Calculated properties

* Cs2InBr3Cl2 (Cm): PBE0 ΔH_mix relative to Cs2InCl5 (I4mm) and Cs2InBr5 (I4mm) 1.350 meV/atom